First-principles data

## MgCu2SiTe4 (Amm2)
SevenNet-l3i5 (machine-learned potential) results
formation energy from the elements: -0.22 eV/atom

## KBaAs (P-62m)
HSE06 results
formation energy from the elements: -0.85 eV/atom

## Y2Ru3Cu (R-3m, #166)
PET-OMat-S (machine-learned potential) results
formation energy from the elements: -0.27 eV/atom

## SrS3 (P-421m)
r2SCAN+D3(BJ) results
formation energy from the elements: -1.33 eV/atom